DFT results

- low quartz (silicon(IV) oxide), aluminum substitutional on silicon, charge +1, spin 1, about C2 symmetry, nucleus: O with 1 Si at 1.69 Å and 1 Al at 1.80 Å, with the most spin, mean of 2 alike: DD-PBE0 on HSE06 geometries (remark: HSE06, which gave the structure, may spread the hole too far) isotropic ¹⁷O HFCC -30.8 MHz, ¹⁷O axial hyperfine parameter b with A∥ = a + 2b -65.6 MHz, oxygen-17 quadrupole coupling constant (QCC) -14.6 MHz, spin-up minus spin-down electron count in the atom's Voronoi cell 0.871 electrons
- a 4-layer stack of WSe2 in AbA BcB CaC AbA stacking, sites lettered from the bottom, anions in capitals: optB86b-vdW (remark: not checked against measurements) vdW gap d_vdW between layers 1 and 2 from the bottom (atomic plane to atomic plane) 3.197 Å, vdW gap d_vdW between layers 2 and 3 from the bottom (atomic plane to atomic plane) 3.198 Å, vdW gap d_vdW between layers 3 and 4 from the bottom (atomic plane to atomic plane) 3.198 Å
- the gas-phase abstraction InCl3 + SiH3 → InCl2 + SiH3Cl: ωB97M-V//ωB97X-D3(BJ) Eckart transmission coefficient for the highest-energy transition state at 100 °C 1, Eckart transmission coefficient for the highest-energy transition state at 200 °C 1, Eckart transmission coefficient for the highest-energy transition state at 300 °C 1, Eckart transmission coefficient for the highest-energy transition state at 400 °C 1
- B33 HfNi [Cmcm, #63], r²SCAN meta-GGA geometry, axes labelled b, c, a from longest to shortest: r²SCAN+SOC + Boltzmann transport with a constant mean free path (remark: the same calculation in r2SCAN missed its lab check; a component's sign depends on the scattering that is assumed) ordinary RH at 295 K (H ∥ a, low-field limit, negative if electron-like) -0.341 ×10⁻¹⁰ m³/C, low-field ordinary Hall constant at 295 K for a field applied along the b direction (positive if hole-like) 0.879 ×10⁻¹⁰ m³/C, low-field ordinary Hall coeff. (295 K, B ∥ c, n-type negative) -1.21 ×10⁻¹⁰ m³/C, orientationally averaged weak-field ordinary Hall coefficient at 295 K -0.223 ×10⁻¹⁰ m³/C
- Ni/Si-terminated NiSi(111): SiCl3OC(CH3)(CHC(CH3)(O))* -> acac* + SiCl3*, acac: acetylacetonate: RPBE//rev-vdW-DF2 (remark: only an estimate, as no saddle converged) saddle-point energy with respect to the gaseous reactant 1.04 eV
- zincite (zinc monoxide), complex of an aluminum substitutional on zinc and a zinc monovacancy, charge 0, spin 1/2, about C1 symmetry, nucleus: O with 4 Zn at 1.96 to 1.99 Å, 3.0 Å from the atom with the most spin: r²SCAN on HSE06 geometries oxygen-17 quadrupole coupling constant (QCC) -0.64 MHz, spin-up minus spin-down electron count in the atom's Voronoi cell 0.043 electrons
- Ti_Zn-H complex near the a-HfO2/a-InGaZn4O7 interface, d_int = 2.0 Å (in a-InGaZn4O7, from interface #1): HSE06 hybrid DFT (remark: one site in one model; shallow levels aren't counted) q for E_VBM ≤ EF ≤ E_CBM in a-InGaZn4O7 3 e
- hydroxylated monoclinic HfO2(-111) surface (2.3 terminal OH/nm², 2.3 bridging OH/nm²), S atom (in C2H5S; bonded to C, and to 2 Hf of the surface) of the adsorbed product of the step OH* + EtSH → SEt* + H2O, surface coverage 0.76 nm⁻²: r²SCAN ΔSCF on r²SCAN+rVV10 geometries (remark: not checked against measurements; the product may have lower forms) S 2p3/2 XPS chemical shift with respect to gaseous ethanethiol (S bonded to H and C) -2.61 eV, initial-state part of the S 2p3/2 shift (relative to S bonded to H and C in gaseous EtSH) -0.38 eV, final-state (screening) part of the S 2p3/2 shift (relative to S bonded to H and C in gaseous EtSH) -2.23 eV
- indium gallium oxide (amorphous, 2 In per 1 Ga), Ga atom (bonded to 5 O; to 4 O without the defect; 2.37 Å from the defect) at interstitial H (charge +1; as a hydroxyl; nearest metals Ga at 2.4 Å, In at 2.4 Å, Ga at 2.6 Å, Ga at 2.6 Å and In at 2.8 Å): r2SCAN meta-GGA (remark: not checked against measurements; a learned potential made the glass; includes a lasting rearrangement of the glass; without the cell's charged background, about 0.2 eV higher per unit of positive charge; with the core hole its sign may differ) ΔEB(Ga 1s, initial state) with respect to the pristine-film Ga average 0.21 eV, defect-induced initial-state shift in the Ga 1s binding energy of the same atom -0.05 eV
- MgO with a hydroxylated (111) face carrying bridging OH at an areal density of 13.1 nm⁻², S atom (in CH3O3S; bonded to 3 O and C) of the adsorbed product of the step OH* + MeSO3H → O3SMe* + H2O, surface coverage 1.09 nm⁻²: r²SCAN on r²SCAN+rVV10 geometries (remark: the product may have lower forms) net Bader charge of the sulfur atom in the ground state 3.24 e, Bader charge on S in the core-hole state, including the charge of the hole 2.38 e, increase in the adsorbate's Bader electron population with the core hole (an overestimate of the charge transfer) 0.12
- (O2)_i in amorphous In–Ga–Zn–O (In:Ga:Zn = 1:3:2), relative to O2 gas with EF at the conduction band minimum, for a void-adjacent site whose q = 0 configuration is triplet O2 with neither O metal-bound: r2SCAN meta-GGA (remark: a learned potential made the glass; not checked against measurements, and a related check on crystals missed; without dispersion; one site in one model) energy required to form the defect in charge state 0 0.77 eV, energy required to form the defect in charge state -1 -0.08 eV, energy required to form the defect in charge state -2 -0.75 eV
- Hf0.5Zr0.5O2 (polar orthorhombic Pca2₁) doped with Ba on 3.12% of the cation sublattice and charge-balanced by vacancies on 1.56% of O sites, (001) epitaxial film, +1% biaxial strain, alloy modeled by one Zr16Hf15BaO63 SQS: r2SCAN meta-GGA (remark: not checked against measurements) direction-averaged clamped-strain static permittivity 25.5, through-thickness static dielectric constant at fixed strain 26.9, mean optical dielectric constant 4.84, κ along the long axis a (static, fixed strain) 21.9, static dielectric constant along b at fixed strain 27.6, clamped static relative permittivity along the polar axis c 26.9